Computed values

Within HSE06 on r²SCAN+rVV10 geometries, zinc blende AlN co-doped with 8.33% Sr and 8.33% Sn on the cation sites (stress-free, one quasi-random Al40Sr4Sn4N48 cell) (remark: this method missed its lab check) is found to have a calculated band gap (counting any defect levels) of 2.9 eV.
Within rev-vdW-DF2, the reaction SiH2Cl2* → SiH2Cl* + Cl* on Si-terminated PtSi(011) (axes b < a < c) precovered with 15.8 Si per nm² (1.58 nm² cell) (remark: not checked against measurements; the surface itself rearranges; the layer rearranges into a lower form than its reference; the search may have missed a lower arrangement of the layer) is found to have a reaction energy (each species adsorbed separately) of -1.24 eV.
The reaction O-H* + Sn(dmamp)2 → O-Sn(dmamp)* + Hdmamp (first ligand exchange; dmamp = 1-dimethylamino-2-methyl-2-propoxo) on hydroxylated rutile SnO₂(110) with 4.7 terminal and 4.7 bridging OH groups per nm² (1.29 nm² cell) was studied in HSE06-D3(BJ)//r²SCAN+rVV10 (remark: not checked against measurements; sensitive to the slab's thickness), where its reaction energy (from the separated reactants to the separated products) equals -0.94 eV and its reaction energy (from the separated reactants to the separated products, at the best site found) equals -1.14 eV.
A Mg dopant on a Ga site paired with interstitial H in GaAs (gallium arsenide) (charge 0, atom: As with 1 H at 1.52 Å and 3 Ga at 2.46 to 2.49 Å, 1.5 Å from the defect) was studied in HSE06 ΔSCF on r²SCAN geometries (remark: such values missed their lab check; one k-point can split like atoms by about 0.3 eV), where its core-level As 3d binding-energy shift (relative to the perfect crystal) equals 0.69 eV.
The band of the antisymmetric Mo-N stretch of NH2 bonded to two Mo (one mode per cell) at the reacting site after the step NH3 → NH2* + H* (NH3 dissociates at a bond to H) on Mo(110)-(2×1)-O surface, 0.5 ML O in threefold hollows (1.1 nm² cell) was studied in r²SCAN+rVV10 (remark: such values missed their lab check in r2SCAN+rVV10; the product may have lower forms), where its harmonic wavenumber equals 368 cm-1 and its harmonic wavenumber with D in place of H equals 346 cm-1.
The recoil ejection of AlCl from the surface of Cl-modified Al(111) (4.8 Cl nm⁻² added to the bare surface) (kick along the outward normal to the group fragment of 1 Al and 1 Cl as a whole with ligands that it shared with its neighbours, which has 9 Al-Al and 1 Cl-Al bonds to the surface and whose Al lies 5.60 Å below the highest atom, 0.83 nm² cell at 0 K, one trajectory after a recoil of 5.005 eV, the departing fragment being the kicked atoms with any ligands that hung on them, less any that have broken away) was studied in r²SCAN molecular dynamics, where its magnetic moment within the departing fragment's atomic spheres (at 14.52 fs) equals 0.00 μB, its magnetic moment within the departing fragment's atomic spheres (at 29.34 fs) equals 0.00 μB, its magnetic moment within the departing fragment's atomic spheres (at 45.73 fs) equals 0.00 μB, its magnetic moment within the departing fragment's atomic spheres (at 70.41 fs) equals 0.00 μB, its magnetic moment within the departing fragment's atomic spheres (at 107.65 fs) equals 0.00 μB and its magnetic moment within the departing fragment's atomic spheres (at 205.04 fs) equals 0.00 μB.
2H-MoSe₂:Re (P63/mmc, [Re] = 6.7×10²⁰ cm⁻³, 4.17% of Mo sites) (bulk layered crystal, periodic array of neutral dopants, at the undoped r2SCAN+rVV10 lattice, no spin-orbit coupling) was studied in HSE06 on r²SCAN+rVV10 geometries (remark: this method missed its lab check), where its calculated change in the band gap on doping (between the host-like band edges) equals -0.001 eV.
Within r²SCAN+rVV10, the etch step (*Ge)(*GeH)GeCl2 + HCl(g) → (*Ge)GeCl3 + *GeH2 (HCl breaking the Ge-Ge chain bond; once the site has reacted with 1 HCl) on Ge(110), with one H on each top Ge atom (1.36 nm² cell) (remark: other bonds change too; the saddle covers only a later part of the step) is found to have a zero-point correction to the activation barrier (from the adsorbed state) of -0.10 eV and a zero-point correction to the transition-state energy (relative to the separated reactants) of -0.06 eV.
A surface Cu atom (bonded to 8 Cu, and to N and Si of the adsorbate; level with the adsorbate-free surface's top heavy atom) beside reacted trisilylamine (split into H8NSi3 (on Cu) and H (on Cu)) on clean Cu(100) (coverage 0.99 per nm²) was studied in r²SCAN ΔSCF on r²SCAN+rVV10 geometries (remark: its lab check passed, but had no case like this; other products may be lower), where its core-level Cu 2p3/2 binding energy (from the Fermi level, calibrated to one measured line) equals 932.76 eV, its core-level Cu 2p3/2 binding-energy shift (relative to the substrate's own line) equals -0.05 eV, its initial-state part of the Cu 2p3/2 shift (relative to the substrate's own line) equals -0.18 eV and its final-state (screening) part of the Cu 2p3/2 shift (relative to the substrate's own line) equals 0.13 eV.
An O atom (neighbours Ga at 1.88 Å (which has 4 O), Ga at 2.08 Å (6 O), In at 2.25 Å (6 O), In at 2.40 Å (6 O)) in indium gallium oxide (amorphous, 1 In per 5 Ga) (defect-free, quenched sample 2, 1 eV broadening, energy scale calibrated to ZnO's measured peak) was studied in r²SCAN with a full core hole (remark: not checked against measurements; a learned potential made the glass), where its peak cross-section of the O K-edge absorption (1st of 4 peaks) equals 1.33 Mb, its peak cross-section of the O K-edge absorption (2nd of 4 peaks) equals 0.64 Mb, its peak cross-section of the O K-edge absorption (3rd of 4 peaks) equals 0.68 Mb and its peak cross-section of the O K-edge absorption (4th of 4 peaks) equals 0.66 Mb.
Within DFT-r2SCAN, Al-doped monoclinic ZrO₂ (P21/c) with Al on 12.5% of cation sites and charge-compensating vacancies on 3.12% of O sites (clamped to the polar phase's (001) plane at -2% biaxial strain, in its own lowest orientation, one quasi-random Zr28Al4O62 cell) (remark: not checked against measurements; the polar phase is strongly distorted) is found to have an energy relative to the polar Pca21 film of -34.8 meV per formula unit.
Bi at the coincidence interface of Cu(111) with Al-terminated wurtzite AlN(0001) (one solute atom per 0.72 nm², matched at 13:9 surface cells, rotated by 13.9°, AlN strained by -2.2% and -2.2%) was studied in RPBE (remark: the same calculation in r2SCAN missed its lab check; an idealized interface, with no sites tried inside the AlN; the conductor would break within itself first; includes a transfer of charge that parted faces wouldn't have), where its Rice-Wang change in the work of separation per solute atom (negative if embrittling) (solute on the AlN fracture surface) equals -3.03 eV.
the aqueous reaction HOCl + H16Si10 (SMILES [SiH2]1[SiH]2[SiH2][SiH]3[SiH2][SiH]1[SiH2][SiH]([SiH2]2)[SiH2]3) → HCl + H16OSi10 (SMILES O[Si]12[SiH2][SiH]3[SiH2][SiH]([SiH2][SiH]([SiH2]3)[SiH2]1)[SiH2]2) (undissociated molecules at 1 mol/L in pure water, no explicit solvent) was studied in DLPNO-CCSD(T)/CBS//B3LYP-D4 plus ωB97M-V/SMD solvation (remark: checked against only a few measurements), where its Gibbs energy of reaction at 25 °C equals -313.8 kJ/mol.
Within ωB97M-V//ωB97X-D3(BJ), gas-phase ligand exchange between NbHCl₄ and AlH₃ to form NbH₂Cl₃ and AlH₂Cl (remark: not checked against measurements) is found to have a reaction enthalpy at 298 K of -40.4 kJ/mol, a Gibbs energy of reaction at 100 °C and 1 bar of -51.4 kJ/mol, a Gibbs energy of reaction at 200 °C and 1 bar of -54.2 kJ/mol, a Gibbs energy of reaction at 300 °C and 1 bar of -57.0 kJ/mol and a Gibbs energy of reaction at 400 °C and 1 bar of -59.8 kJ/mol.
Within DD-PBE0 on HSE06 geometries, a Hf dopant on a La site paired with a vacant La site in A-lanthanum oxide (charge -3, spin 1/2, about C1 symmetry, nucleus: La with 7 O at 2.38 to 2.82 Å, with the most spin) (remark: not fully relaxed; probably depends on the cell's size; the isotropic part lacks core polarization) is found to have an isotropic ¹³⁹La hyperfine coupling a of 9.49 MHz and an axial ¹³⁹La hyperfine coupling b (A∥ = a + 2b) of 7.41 MHz.
free-standing TiO₂ in the rutile structure (P42/mnm, (110) slab, thickness = 6 cation layers) (2×1 cell, bare, doped with 1 Ge for Ti per 38 Å² cell, dopants in the outermost cation layer) was studied in LDA on r²SCAN+rVV10 geometries (remark: not checked against measurements), where its solution energy (taking up rutile GeO2 and giving off rutile TiO2) equals 0.280 eV per Ge and its change on doping in the vacuum-level step (face near the dopants minus far face) equals 0.02 eV.
An O atom (bonded to 4 In; 2.83 Å from the defect) at interstitial H (charge -1; as H on metal; nearest metals In at 1.9 Å, In at 2.0 Å, Zn at 2.7 Å, In at 2.9 Å and In at 3.5 Å) in indium zinc oxide (amorphous, 5 In per 1 Zn) was studied in DFT-r2SCAN (remark: such values missed their lab check; a learned potential made the glass; usually not the lowest form at this charge; includes a lasting rearrangement of the glass), where its quadrupole coupling C_Q of ¹⁷O equals 3.12 MHz and its field-gradient asymmetry η equals 0.27.
the reaction TiCpCl3* → TiCpCl2* + Cl* on Al-terminated γ-TiAl(110) precovered with 6.6 H per nm² (1.37 nm² cell) was studied in harmonic transition-state theory on r²SCAN+rVV10//rev-vdW-DF2 (remark: the same calculation in rev-vdW-DF2 missed its lab check on clean surfaces' barriers; the energy of spin polarization is rev-vdW-DF2's; counts from the reactant's rearranged layer; the top may be too high, as its layer is in a higher form than the reactant's; the slab's lower magnetic state isn't used; may be too fast, as any rise to the separated fragments isn't counted), where its log10 of the reaction probability per collision from the gas (300 °C, if the layer doesn't block it) equals 0.0.
the reaction 3 Al(CH3CH(CH2)CH3)3(g) + Ni(CH2CHCH2)Cp(g) → NiAl(s) + Al(CH3CH(CH2)CH3)2Cp(g) + Al(CH3CH(CH2)CH3)2(CH2CHCH2)(g) + 5 CH3C(CH2)CH3(g) + 5/2 H2(g) was studied in ωB97M(2) with measured sublimation enthalpies and rev-vdW-DF2's formation energy of the solid (remark: the same calculation in ωB97M-V missed its lab check), where its reaction enthalpy at 298 K equals 2.65 eV.
One impact of a neutral 25 eV Ar atom on Si(111), with one H on each top Si atom, after 5.2 exchanges per nm² of H for Br (incident along the normal, aimed at a point 0.1 Å from the highest Si atom, on a line that passes 0.11 Å from H 1.5 Å above the top and 0.10 Å from Si at the top, slab at 0 K) was studied in r²SCAN molecular dynamics (remark: not checked against measurements; a longer run might end differently; one trajectory, not a mean), where its number of the slab's bonds left broken equals 0.00.
Within ωB97M-V/C-PCM//B3LYP-D4, the aq. reaction producing SiF₃(ONH₂) + SiH₄ from SiF₃(SiH₃) + NH₂OH (undissociated molecules at 1 mol/L in pure water, no explicit solvent) (remark: checked against only a few measurements) is found to have a Gibbs energy of reaction at 25 °C of -103.9 kJ/mol.
Within HSE06-D3(BJ) on r²SCAN+rVV10 geometries, antiparallel CdI₂-type PbBr₂ bilayer, sliding path from AbC AcB stacking to AbC BaC stacking (sites lettered from the bottom, anions in capitals) (remark: not checked against measurements) is found to have a change in the electrostatic potential step (vacuum above minus below) of 68.7 mV and a switchable 2D polarization (half the magnitude of the change in the vertical dipole per area) of 0.304 pC/m.
Within r²SCAN+rVV10, a C atom (bonded to 3 H, and to Al of the surface) of intact adsorbed InMe3 on pristine am-Al₂O₃ surface (coverage 0.90 per nm²) (remark: one small patch, and a learned potential made the glass; partly dissociated, with a bond stretched by over 18%; at best metastable, as a reacted form is lower) is found to have a shortest bond length C-H of 1.09 Å, a longest bond length C-H of 1.10 Å, a bond length C-Al (to the surface) of 2.02 Å and a height above the adsorbate-free surface's top heavy atom of 1.8 Å.
Within harmonic transition-state theory on rev-vdW-DF2, the reaction Ti(cyclo[CCHCHCHCH])(CH3)2(Cp)* → Ti(CH3)2(Cp)* + cyclo[CCHCHCHCH]* on Si/Ti-terminated Ti5Si3(0001) (remark: this method missed its lab check on barriers; the program warned about an electronic state) is found to have a log10 of the backward rate constant in s⁻¹ (300 °C, per site at unit coverages) of -15.5.